{"formula": "bare Rh(111)", "case": "surface Rh atom (bonded to 9 Rh, and to Mo of the adsorbate; level with the adsorbate-free surface's top heavy atom) beside the adsorbed product of the step MoOCl4 → MoOCl3* + Cl*, coverage 1.01 per nm²", "xc": "RPBE ΔSCF on r2SCAN+rVV10 geometries", "remark": "its lab check passed, but had no case like this; the product may have lower forms", "Rh 3d5/2 binding energy (referenced to the Fermi level, calibrated to one measured line) [eV]": 307.26, "Rh 3d5/2 chemical shift referenced to the substrate's own Rh 3d5/2 line [eV]": 0.04}